hexagonal Ba2Zn2SiSn (P-6m2), (11-20) surface, 9.0 Å thick film by GGA-PBEsol => surface energy 0.75 J/m2
trigonal FeMgRb2H6 (P-3m1), (11-20) surface, 6.0 Å thick film by HSE12s => theoretical band gap 2.90 eV
Ag3I2ClBr6 (C2/m) by GGA-PBEsol => transverse speed of sound in a polycrystal 0.945 km/s, elastic Debye temperature 103.6 K
orthorhombic Ti3NbZr2Ge2Si (Amm2) by DFT-LDA (remark: doubtful: it includes the strain energy of another functional's geometry) => energy of mixing from Zr3Ti3Ge2Si and Nb3Ti3Ge2Si in the P-62m structure -10.39 meV/atom
orthorhombic SnCa2O4 (Pbam), (1 0 0) surface, 5.7 Å thick film by HSE12s => electron affinity 3.46 eV
tetragonal CoRuCaAs2 (I-4m2), (1 0 0) surface, 5.9 Å thick film by GGA-PBEsol (remark: doubtful: the cell's symmetry or starting geometry may have kept it from a lower structure) => surface energy 1.48 J/m2
trigonal MoWTa2Se8 (P3m1), I_Se (site 1 of 8), 1 out of 24 by MS1 => density of states within about 0.4 eV of the Fermi level 0.329 states/eV per atom
orthorhombic ordered V3W0.5Mo0.5 (Amm2), Ta_Mo, 1 out of 4 by r2SCAN+rVV10 (remark: doubtful: it includes the strain energy of another functional's geometry) => substitution energy 0.47 eV